Calculated properties

Calculations on the reaction O-H* + SiH3(NSi2H6) → O-SiH3* + disilazane on amorphous SiO2 with 4.1 OH per 100 Å² of surface (10 Pa gas pressure, 1.45 nm² cell) with transition-state theory on optB88-vdW//r2SCAN+rVV10 (remark: r2SCAN+rVV10 missed its lab check on sticking probabilities; one patch of a glass that a learned potential made; the slab has a lower form) yield an Ea(from adsorbed state, 250 °C) in the Arrhenius rate law of 0.53 eV, a base-10 logarithm of the unimolecular rate constant from the adsorbed state in s⁻¹ at 250 °C of 6.0, a decadic logarithm of the reverse reaction rate constant, k in s⁻¹, at 250 °C of 2.8 and a log10 of the probability of reaction per gas-surface collision at 250 °C of -3.4.